crystal	space group	system	theory	remark	result
the reaction H2O* → OH* + H* on Mo(321) precovered with 3.0 (CH3)3CN per nm²	-	1.67 nm² cell	optB88-vdW//rev-vdW-DF2	not checked against measurements; the layer rearranges into a lower form than its reference; the layer has a lower arrangement that the search missed; the search may have missed a lower arrangement of the layer	ΔrE for separately adsorbed species -1.76 eV
bare Si(100), with buckled dimers (p(2×2))	-	one impact of a neutral 50 eV Xe atom, incident along the normal, on a line that passes 1.79 Å from Si at the top and 0.84 Å from Si 1.4 Å below the top, slab at 0 K, depths below the host's highest atom, negative above it	r2SCAN molecular dynamics	one trajectory, not a mean	ΔE_pot(t = 48.9 fs) 10.98 eV; ΔE_pot(t = 175 fs) 34.87 eV; ΔE_pot(t = 457 fs) 23.47 eV; ΔE_pot(t = 751 fs) 18.63 eV; ΔE_pot(t = 1045 fs) 13.71 eV
amorphous In-Ga-Zn oxide (In:Ga:Zn = 1:2:1)	-	Ga atom (bonded to 4 O; to 5 O without the defect; 2.54 Å from the defect) at an O vacancy with one H 2.3 Å away (charge -1; as H on metal; the missing O was bonded to 1 In, 2 Ga and 1 Zn; the metals nearest to the vacant site are Ga at 1.6 Å, In at 1.7 Å, Ga at 2.5 Å, Zn at 2.6 Å and In at 3.7 Å)	r2SCAN meta-GGA	such values missed their lab check; a learned potential made the glass; metals trap two of the electrons, and in HSE06 such forms are almost never as stable as charge +1	quadrupole interaction constant C_Q of the ⁷¹Ga nucleus -22.7 MHz; quadrupolar asymmetry parameter ηQ 0.32
bixbyite In₂O₃	-	pair made of oxygen-site nitrogen and indium-site zinc, charge +3, C1 symmetry, local vibrational mode: the 3rd highest of 3	r2SCAN meta-GGA	its lab check passed, but had no case like this	isotopic shift in harmonic frequency on replacing the defect's ¹⁴N with ¹⁵N -4.4 cm^-1
OH⁻-driven cleavage of the Si-O linkage of Si(OH)₃-OH in water	-	no added explicit water, 1 mol L⁻¹ etchant, associative reaction path	DLPNO-CCSD(T)/CBS//B3LYP-D4 plus ωB97M-V/SMD solvation	this method missed its lab check; with so few waters the separated reactants lie too high, so the etchant seems too reactive	relative Gibbs energy of the pre-reactive complex (25 °C, separated reactants as zero) -53.2 kJ mol⁻¹; Gibbs free energy change at 25 °C from the separated reactants to transition state 1 (Si-O bond-forming step) 5.3 kJ mol⁻¹; ΔG(separated reactants → intermediate adduct) at 25 °C -36.9 kJ mol⁻¹; Gibbs energy at 25 °C of the second transition state, where the silicon–oxygen bond breaks, referenced to infinitely separated reactants 4.4 kJ mol⁻¹; product-complex free energy at 25 °C, referenced to the free reactants -54.0 kJ mol⁻¹
individual Cs atom on a free-standing 1H-WS₂ membrane with a hole of one W atom and the six S atoms bonded to it	-	-	RPBE on r2SCAN+rVV10 geometries	the same calculation in r2SCAN+rVV10 missed its lab check; the empty opening is metastable	E_bind at the most favourable binding site, free-atom reference, positive when bound 3.04 eV; ETS − E_free atom for penetration through the sheet -0.97 eV; energy at the most stable site relative to an adatom on the pristine sheet -2.15 eV; transition-state energy of through-layer migration, adatom on the pristine layer as reference -0.08 eV
bare β-Si3N4(0001)	-	C atom (bonded to 3 H and Si; C-Si 1.85 Å; one of 5 alike) of intact adsorbed SiMe3(NHSiMe3), coverage 0.67 per nm²	r2SCAN ΔSCF on r2SCAN+rVV10 geometries	its lab check passed, but had no case like this; the surface is metastable, as it has a lower form; at best metastable, as a reacted form is lower	C 1s BE (vs. E_vac of the adsorbate-free surface, one-point calibration to experiment) 290.25 eV
a-SiO₂ with 4.1 surface OH sites per nm²	-	band of the Si-O stretch of OH bonded to Si (mixed with the Si-O stretch of O bonded to Ru and Si; the higher in wavenumber of 2 such; one mode per cell) at the reacting site before the step O-H* + O-Ru(EtCp)* → (O)2Ru* + EtCpH (earlier: Ru(EtCp)(dmpd) binds at O-H and loses dmpd as Hdmpd; dmpd = 2,4-dimethylpentadienyl), cell area 1.5 nm²	r2SCAN+rVV10	such values missed their lab check in r2SCAN+rVV10; one small patch, and a learned potential made the glass	ω_harm 1065 cm^-1; ν̃_harm with H replaced by ²H 1061 cm^-1
substitutional Cl at the O site in amorphous InGaZnO₄ quenched at 3 K/ps	-	-	HISS	a learned potential made the glass; not checked against measurements; a lower hop is often missed; one hop doesn't show how mobile it is; the sites that gave a value needn't be typical	σ(Ea) over sites, lowest single hop of Cl, q = +1 0.82 eV
clean C54-TiSi₂(001) slab	-	surface Si atom (bonded to Si and 4 Ti, and to Ti of the adsorbate; level with the adsorbate-free surface's top heavy atom; one of 2 alike) beside intact adsorbed TiI4, areal coverage of 0.64 per square nanometer	PBEsol ΔSCF on r2SCAN+rVV10 geometries	its lab check passed, but had no case like this; the thin slab distorts; the surface is metastable, as it has a lower form; partly dissociated, with a bond stretched by over 18%	Si 2p3/2 binding energy (referenced to the Fermi level, calibrated to one measured line) 99.24 eV; Si 2p3/2 binding energy shift relative to the substrate peak 0.08 eV
Ba-doped rock-salt CaO (4 Ba replacing Ca in 16 formula units)	-	single quasirandom supercell, lattice fixed at its zero-stress parameters, P1 symmetry, a ≤ b ≤ c in pseudocubic notation, single-domain state at 0 K	DFT (PBEsol)	the same calculation in r2SCAN+rVV10 missed its lab check	average static dielectric constant 25.8; static relative permittivity along the a axis 27.3; static permittivity εb 25.9; static dielectric constant along c 24.1
GaN with dual cation substitution by Mg (8.33%) and Hf (8.33%) in the layered-hexagonal (h-BN-type) phase, layers held planar	-	pinned to the wurtzite polymorph's (0001) surface mesh, biaxial in-plane strain of -2%, cation disorder from a single Ga₄₀Mg₄Hf₄N₄₈ SQS	HSE06 on r2SCAN+rVV10 geometries	not checked against measurements	E_VBM − E_VBM(wurtzite film), aligned at the anions 0.20 eV; conduction band minimum relative to that of the wurtzite film, aligned at the anions 0.03 eV
fifth transition state in the aqueous cleavage of the Ge-O bond of Ge(OH)F2-OGe(OH)3 (a cluster model of GeO2) by HF2⁻	-	3 further explicit waters, etchant at 1 mol/L, associative path; at this point: H transfer	B3LYP-D4/C-PCM	-	Ge-O bond distance (bond to the leaving group) 1.957 Å; modulus of the imaginary frequency ωi 597 cm^-1
interfacial diffusion of W at the Ru(0001)/TiN(111) coincidence interface with N-terminated TiN	-	commensurate 16:13 interface supercell, rotated 13.9°, TiN strained 0.3%/0.3%	r2SCAN meta-GGA	this method missed its lab check; an idealized interface	energy difference between substitutional W and the most stable state of W there 0.00 eV; energy difference between the substitutional W–vacancy pair on Ru sites and the most stable state of W there 0.78 eV
aqueous reaction Si(NH₂)F₂-N(SiH₃)₂ + H₃PO₄ + H₃O⁺ (Si–N cleavage, silicon nitride cluster model)	-	microsolvated by 3 additional H2O, c(preassociated etchant) = 1 mol/L, associative path	LC-ωPBE-D3(BJ)/SMD//B3LYP-D4	this method missed its lab check; no saddle was found, so a constrained structure stands in for it	Gibbs free energy change at 25 °C from the separated reactants to transition state 1 (Si-O bond-forming step) 10.8 kJ mol⁻¹
Pd2Si	P-62m	Cl trapped at a vacancy of Pd, the lowest of the inequivalent Pd sites, Cl next to 6 Pd and 5 Si, host Si displaced off the lattice sites, including the vacancy's formation, Cl taken from HCl with release of H2, removed Pd referred to the pure element	r2SCAN+rVV10 on rescaled r2SCAN geometries	not checked against measurements	solution energy E_sol excluding zero-point energy 3.33 eV; E_sol incl. r2SCAN ZPE 3.32 eV
Sn atom inserted into amorphous LaAlO₃	-	defect charge +3, EF at mid-gap, mean over cells (lowest-energy site in each)	DD-PBE0 on r2SCAN geometries	not checked against measurements; a learned potential made the glass	incorporation energy relative to an isolated Sn atom -1.80 eV
pre-reaction complex of the gas-phase protolysis RuCl₄ + H₂O₂ → Ru(OOH)Cl₃ + HCl	-	S = 0	ωB97M-V//ωB97X-D3(BJ)	not checked against measurements; a ground state's spin is unsure	ΔH(298 K) relative to separated reactants -53.9 kJ mol⁻¹
Au atom inserted into amorphous HfO₂	-	q = +1, cell-to-cell mean	DD-PBE0 on r2SCAN geometries	not checked against measurements; a learned potential made the glass; may be too low, as a lower state was found; a lower path may be missing	migration barrier over 10 Å from the lowest-energy site 3.06 eV
decomposition of adsorbed NH₂NH to adsorbed NH₂ and adsorbed NH on the Rh(100) surface	-	-	r2SCAN+rVV10//rev-vdW-DF2	not checked against measurements	ΔrE for separately adsorbed species -1.77 eV
Ni(CO)4 adsorbed on Ni-terminated δ-Ni2Si(100) (axes b < a < c) precovered with 5.7 CH3 per nm²	-	1.05 nm² cell	RPBE//rev-vdW-DF2	the same calculation in rev-vdW-DF2 missed its lab check on clean surfaces; the layer rearranges into a higher form than its reference, and a lower one may exist; it may split as it lands; an adsorbed state may be short-lived	change in E_ads with respect to the pristine surface (positive = less strongly bound) 1.19 eV
La/Ta co-substituted Pca2₁ HfO₂ (La on 6.25% of cation sites, Ta on 6.25% of cation sites)	-	Hf₂₈La₂Ta₂O₆₄ SQS supercell, one configuration, matched to the polar phase's (001) plane at -2% biaxial strain, own lowest-energy orientation	DFT-LDA	not checked against measurements	film energy relative to the polar orthorhombic phase (Pca2_1) film -23.6 meV per formula unit
reaction Al(iPr-amd)(CH3)2* → Al(iPr-amd)(CH3)* + CH3* on Al-terminated Ni2Al3(10-11)	-	iPr-amd: N,N'-diisopropylacetamidinate	optB88-vdW//rev-vdW-DF2	the same calculation in rev-vdW-DF2 missed its lab check; the barrier may be too low, as DFT didn't follow the whole path; the barrier may be far too high, as the path may not begin at the reactant's lowest pose	activation barrier relative to the adsorbed reactant 0.73 eV; transition-state energy relative to the gas-phase reactant -1.16 eV
Cl-terminated m-HfO₂(1̄11) (9.2 Cl nm⁻²)	-	reaction Hf(CH3COO)4* → Hf vacancy + Hf(CH3COO)4(g) at a top Hf atom (originally bonded to 4 O and 3 Cl), 1.31 nm² surface cell	rev-vdW-DF2//r2SCAN+rVV10	not checked against measurements; includes the strain of a crowded layer; may include a rearrangement of the surface	energy cost of releasing the etch product from the surface into the gas phase 3.07 eV
bare Ru(0001)	-	band of the symmetric Ru-C stretch of CH3 bonded to three Ru (one mode per cell) at the reacting site after the step OMe* → O* + CH3* (earlier: OMe is adsorbed alone), 1.0 nm² cell	DFT (PBEsol)	the product may have lower forms	mean bond distance of the stretching bonds 2.239 Å
solid Zr2(acac)2(OiPr)6	-	molecular crystal, space group P-1, 1 formula unit per primitive cell	rev-vdW-DF2	this method missed its lab check on differences between like compounds; melting and decomposition are ignored; this method overstates metal-organics' vapor pressures, on average over tenfold; the volume may be wrong, to judge by measurements; this functional's sublimation energies depend on the pseudopotentials	decadic logarithm of the saturation pressure p_sat in Pa at 100 °C -0.5
gaseous Zr(NMe2)3(OSiH3)	-	name: tris(dimethylamido)(siloxo)zirconium	ωB97M-V without VV10//ωB97X-D3(BJ)	-	μ 1.84 D
O vacancy with 2 N in place of 2 O beside it near the interface of orthorhombic HfO2(100) on amorphous SiO2	-	in orthorhombic HfO₂, 0.7 Å from interface 1	HSE06 hybrid DFT	one site in one model	net spin magnetic moment in charge state +1 1 μB; largest local magnetic moment by Hirshfeld analysis, on N, charge state +1 0.75 μB
HfNCl* → HfCl* + N* on the Hf/N-terminated HfN(100) surface	-	-	rev-vdW-DF2	this method missed its lab check	activation barrier relative to the adsorbed reactant 3.22 eV
Si–O bond cleavage in SiF₃-OGa(OH)₂(H₂O) (gallium silicate cluster model) by HF₂⁻ in aqueous solution	-	plus 3 explicit H2O, etchant conc. 1 M, proceeding associatively	r2SCAN-D4/SMD//B3LYP-D4	this method missed its lab check; includes the metal's uptake of water; the metal may hold too few waters; forms with a further bridge, which can be much lower, were left out	relative Gibbs energy of the pre-reactive complex (25 °C, separated reactants as zero) -20.7 kJ mol⁻¹; ΔG at 25 °C from the separated reactants to the first transition state (Si–F bond formation with hydrogen transfer) -11.2 kJ mol⁻¹; G_rel of the 1st intermediate (adduct, T = 25 °C, referenced to separated reactants) -42.7 kJ mol⁻¹; Gibbs energy ΔG of the 2nd intermediate (addition complex) relative to the infinitely separated reactants at 25 °C -40.9 kJ mol⁻¹; free energy of the third transition state (Si–F bond forming, hydrogen transfer) with respect to the isolated reactants at 25 °C -26.5 kJ mol⁻¹; Gibbs energy of the third reaction intermediate (adduct) minus the summed Gibbs energies of the individual reactants at 25 °C -72.6 kJ mol⁻¹
sinoite (N₂OSi₂)	-	silicon-site antimony, total spin moment of 1 μB in the 0 charge state and 0 μB in the -1 charge state	HSE06 hybrid DFT	from an extrapolated curve; such barriers missed their lab check, and real ones can be far lower	classical hole-capture energy barrier from the crossing of the configuration-coordinate curves, initial charge -1 1.24 eV
W2C	P-31m	dissolved Mg, rich limits set by the pure elements or spontaneous vacancies, ignoring other compounds	RPBE on r2SCAN geometries	the same calculation in r2SCAN missed its lab check	W-rich equilibrium activation enthalpy of diffusion via V_W, with its most stable site as the zero of energy 4.50 eV; equilibrium activation energy Q for diffusion via W vacancies in the C-rich limit, measured from its lowest-energy site 4.45 eV